compound; space group; system; method; remark; result
CaGa2P2O7; R32; -; HSE06 hybrid DFT; -; calculated minimum direct band gap 5.099 eV
Ag5H4F; R-3m, rhombohedral; fixed Na5H4F cell; GGA-PBEsol; doubtful: the gap is so narrow that the bands may be crossed or inverted; calculated bandgap 0.14 eV
GaAlPSb; Cc, monoclinic; -; GGA-PBEsol; -; mean atomic volume 24.1 Å3/atom
Cd2Mg2Se3S; P1, triclinic; -; SCAN+rVV10; -; calculated bandgap 1.88 eV
WZrSi; Fmmm, orthorhombic; -; HSE06 hybrid DFT; -; density of states N(E) averaged over approximately EF ± 0.2 eV 0.500 states/eV per atom
Ag10ZrHf; I4/mmm, tetragonal; -; PET-OMAD-S (machine-learned potential); -; mean atomic volume 17.4 Å3/atom
CsMgBr3; P63/mmc; on the lattice of CsMgCl3; GGA-PBEsol; -; calculated bandgap 4.37 eV
SrBaS2O8; R-3, rhombohedral; -; PET-MAD-S 1.6+D3(BJ) (machine-learned potential); -; wavenumber of the lowest-lying optical phonon at the Brillouin zone centre (negative if imaginary) 76.67 cm⁻¹
PbCoNb; F-43m, cubic; -; DFT-LDA; -; "Poisson's ratio (Voigt–Reuss–Hill average) 0.318; isotropic aggregate VP 4.797 km/s; shear sound speed (polycrystalline) 2.478 km/s; ΘD (elastic) 317.9 K"
Cd4ZnS4Te; I-4, tetragonal; -; r2SCAN meta-GGA; without LO-TO splitting; highest optical phonon frequency at Γ 293 cm⁻¹
Pt2W; I4/mmm, tetragonal; -; r2SCAN+SOC; doubtful; average electron speed at the Fermi level 2.426 10⁵ m/s
HgSb2; I4_122, tetragonal; -; LAK; -; density of states N(E) averaged over approximately EF ± 0.2 eV 0.229 states/eV per atom